DFT results

orthorhombic CeBaLiSe3 (Cmcm) was studied in r2SCAN+rVV10 shifted to the HSE06 gap, where its computed onset above band gap equals 1.17 eV, its onset of direct absorption at 10 per μm equals 4.88 eV, its direct absorption at 589 nm equals 0.00 per μm and its efficiency of an ideal solar cell 0.5 μm thick by direct absorption equals 2.5 %. Within DFT (r2SCAN), cubic PdV6Ge (Pm-3) is found to have a mean Bader basin volume (V) of 11.8 Å³, a mean Bader basin volume (Pd) of 20.0 Å³ and a mean Bader basin volume (Ge) of 19.0 Å³. tetragonal AgY2O2 (I4/mmm) was studied in DFT (r2SCAN), where its shear modulus equals 36.6 GPa, its Young's modulus equals 95.8 GPa, its Poisson ratio equals 0.31, its density equals 5.80 g/cm³, its hydrostatic bulk modulus equals 82.1 GPa and its universal anisotropy index equals 1.9. orthorhombic Cd3Cs2Te4 (Ibam) was studied in r2SCAN+rVV10, where its bulk modulus equals 20 GPa. Within DFT (r2SCAN), Pd5Cu2In (I4/mmm) is found to have a states at the Fermi level of 0.54 per eV per atom. orthorhombic Sn2SrTe3 (Immm) was studied in r2SCAN+rVV10, where its formation energy equals -0.8 eV/atom. Within hybrid DFT (HSE06), RbFe2Cl8 (C2/m) is found to have a sizes of the largest moments within atomic spheres (Fe) of 3.86 μB and a sizes of the largest moments within atomic spheres (Cl) of 0.15 μB. Within DFT (r2SCAN), tetragonal ZnAg6Sb (P4/mmm) is found to have a formation energy of 0.0 eV/atom. Within DFT (r2SCAN), trigonal La2Sr (P-3m1) is found to have an absorption of a small sphere in water (400 to 700 nm) of 23 μm²/μm³ and an absorption of a small sphere in water (700 to 1350 nm) of 4.8 μm²/μm³. hexagonal MgSrSi (P6_3/mmc) was studied in DFT (r2SCAN), where its distance to the next valence band equals 0.00 eV. rhombohedral FeTlNa2F6 (R3) was studied in r2SCAN+U shifted to the HSE06 gap, where its refractive index at long wavelengths equals 1.58, its electronic permittivity equals 2.50, its refractive index at 589 nm equals 1.61, its birefringence at long wavelengths equals 0.003, its birefringence at 589 nm equals 0.001 and its Abbe number equals 31. C12H13O9Rb (P-1) was studied in r2SCAN+rVV10 shifted to the HSE06 gap, where its refractive index at 589 nm (at 10° from b) equals 1.63, its refractive index at 589 nm (at 20° from a) equals 1.67 and its refractive index at 589 nm (at 34° from c) equals 1.68. tetragonal NpNa4O5 (I4/m) was studied in r2SCAN shifted to the HSE06 gap, where its refractive index at 589 nm (across c) equals 1.88 and its refractive index at 589 nm (along c) equals 1.80. Within DFT (r2SCAN), tetragonal ZnCuRh14 (P4/mmm) is found to have a states at the Fermi level of 1.38 per eV per atom. Within DFT (r2SCAN), tetragonal Li2ClF (P4/nmm) is found to have a field gradient Vzz (Cl) of -1.01 ×10²¹ V/m², a field gradient's asymmetry (Cl) of 0.00, a quadrupole coupling size (Cl) of 2.00 MHz, a highest NQR line (Cl) of 0.999 MHz, a field gradient Vzz (F) of -0.84 ×10²¹ V/m² and a field gradient's asymmetry (F) of 0.00. Rb2PdI6 (Fm-3m) was studied in r2SCAN+rVV10, where its states at Fermi level with spin-orbit coupling equals 0.08 per eV per atom. Within r2SCAN+rVV10, rhombohedral LaNaSe2 (R-3m) is found to have a shear modulus of 23.5 GPa, a Young's modulus of 58.6 GPa, a Poisson ratio of 0.25, a density of 4.74 g/cm³, a hydrostatic bulk modulus of 36.9 GPa and a universal anisotropy index of 0.41. Within r2SCAN+rVV10, trigonal MoWTeSeS2 (P3m1) is found to have an interband onset of 1.05 eV, a sunlight absorbed by an opaque piece of 61 %, a daylight through a 10 nm film of 35 %, a width of hyperbolic range of 0.00 eV and a mean interband ε2 from 800 to 2500 nm of 1.9. tetragonal In8Pd4La (I4/mmm) was studied in DFT (r2SCAN), where its permittivity at 633 nm (ε1) equals -5.7 and its permittivity at 633 nm (ε2) equals 21. Within DFT (r2SCAN), triclinic Au5Ag2Ge2 (P-1) is found to have a volume of 18 Å³/atom. trigonal SnCrCsCl6 (P312) was studied in r2SCAN+U+rVV10, where its electron effective mass equals 23.00 m_e. monoclinic Ga2In4La3 (C2/m) was studied in DFT (r2SCAN), where its electrons per atom (filled shells, In 5p) equals 2.2, its band centre from the Fermi level (filled shells, In 5p) equals -2.16 eV, its electrons per atom (filled shells, Ga 4s) equals 1.1, its band centre from the Fermi level (filled shells, Ga 4s) equals -6.47 eV, its electrons per atom (filled shells, Ga 4p) equals 2.2 and its band centre from the Fermi level (filled shells, Ga 4p) equals -2.18 eV. ZrPt (Cmcm) was studied in DFT (r2SCAN), where its elastic constant (C44) equals 91.0 GPa, its elastic constant (C55) equals 93.9 GPa and its elastic constant (C66) equals 26.4 GPa. monoclinic RuPtYBa3O9 (C2/m) was studied in DFT (r2SCAN), where its electron mass (along b) equals 0.99 m_e and its electron mass (at 7° from c) equals 33 m_e.